With r2SCAN on HSE06 geometries, we obtain for an oxygen–titanium defect pair (Oᵢ–Ti_{Hf}) in monoclinic hafnium oxide (charge +1, spin 1/2, about C1 symmetry, nucleus: O with 3 Hf at 2.06 to 2.12 Å and 1 O at 2.22 Å, 2.22 Å from the atom with the most spin) a ¹⁷O NQCC of -1.79 MHz and an atomic spin population (Voronoi partitioning) of 0.175 electrons.
With r2SCAN on HSE06 geometries, we obtain for a tin–lithium defect pair (Sn_{Ga}–Li_{Ga}) in beta-gallium oxide (charge +1, spin 1, on the Ga site with 4 O at a mean 1.84 Å and the Ga site with 6 O at a mean 2.00 Å, about Cs symmetry, nucleus: O with 2 Ga at 1.89 to 2.01 Å and 1 Li at 1.93 Å, with the most spin, mean of 2 alike) a ¹⁷O NQCC of -10.8 MHz and an atomic spin population (Voronoi partitioning) of 0.750 electrons.
Calculations on La on Hf's site next to Si on Hf's site in HfZrO4 in Pc (polar orthorhombic phase, Hf and Zr in alternate (001) planes, charge 0, spin 1/2, about C1 symmetry, nucleus: O with 1 Si at 1.69 Å, 1 Zr at 2.26 Å and 1 La at 2.61 Å, 2.09 Å from the atom with the most spin) with r2SCAN on HSE06 geometries (remark: a lower, rearranged state exists) yield a ¹⁷O NQCC of 6.02 MHz and an atomic spin population (Voronoi partitioning) of 0.311 electrons.
Calculations on Hf on Zr's site next to Ta on Zr's site in monoclinic ZrO2 in P21/c (charge 0, spin 1/2, about C1 symmetry, nucleus: O with 1 Ta at 2.01 Å and 2 Zr at 2.10 to 2.16 Å, 2.01 Å from the atom with the most spin) with r2SCAN on HSE06 geometries yield a ¹⁷O NQCC of -1.37 MHz and an atomic spin population (Voronoi partitioning) of 0.023 electrons.
Calculations on Ni on Ge's site in rutile GeO2 in P42/mnm (charge -2, spin 1, about D2h symmetry, nucleus: O with 3 Ge at 1.86 to 1.90 Å, 4.38 Å from the atom with the most spin, mean of 2 alike) with r2SCAN on HSE06 geometries yield a ¹⁷O NQCC of 7.55 MHz and an atomic spin population (Voronoi partitioning) of 0.004 electrons.
Calculations on a nitrogen–fluorine defect pair (N_{O}–F_{O}) in zirconium silicate (ZrSiO₄) in I4₁/amd (charge +1, spin 1/2, about Cs symmetry, nucleus: O with 1 Si at 1.63 Å and 2 Zr at 2.12 to 2.33 Å, 2.99 Å from the atom with the most spin, mean of 2 alike) with r2SCAN on HSE06 geometries yield a ¹⁷O NQCC of -2.69 MHz and an atomic spin population (Voronoi partitioning) of 0.014 electrons.
Calculations on Ga on Al's site next to Mg on Al's site in α-Al2O3 in R-3c (charge +1, spin 1, about C1 symmetry, nucleus: O with 3 Al at 1.83 to 1.92 Å and 1 Mg at 1.96 Å, 4.24 Å from the atom with the most spin) with DD-PBE0 on HSE06 geometries (remark: the sign means little, as η is near 1) yield a ¹⁷O NQCC of 1.91 MHz.
With r2SCAN on HSE06 geometries, we obtain for Si on Hf's site next to a vacancy of Hf in HfSiO4 in I41/amd (charge 0, spin 1, about C1 symmetry, nucleus: O with 1 Si at 1.70 Å and 1 Hf at 2.38 Å, 3.08 Å from the atom with the most spin) a ¹⁷O NQCC of -13.4 MHz and an atomic spin population (Voronoi partitioning) of 0.807 electrons.